CuGaTeS [Cc]
functional: a photovoltaic cell's simulation (drift-diffusion, with HSE06's gap and AMSET on r2SCAN's bands)
η_PV (450 nm laser illumination): 42.0 %
J–V curve fill factor at a laser wavelength of 450 nm: 86 %
short-circuit current per unit incident power under 450 nm laser illumination: 362 mA/W
open-circuit voltage (V_OC) at a laser wavelength of 450 nm: 1.34 V

S8Sb4Si [F-43m]
functional: a photovoltaic cell's simulation (drift-diffusion, with HSE06's gap and AMSET on r2SCAN's bands)
η_PV (450 nm laser illumination): 32.5 %
J–V curve fill factor at a laser wavelength of 450 nm: 84 %
short-circuit current per unit incident power under 450 nm laser illumination: 356 mA/W
open-circuit voltage (V_OC) at a laser wavelength of 450 nm: 1.09 V